## single W adatom on Mo(110) with Al in a quarter of its top layer
RPBE results
remark: not checked against measurements; the added element's arrangement is assumed
activation energy for adatom hopping along the easiest direction: 1.529 eV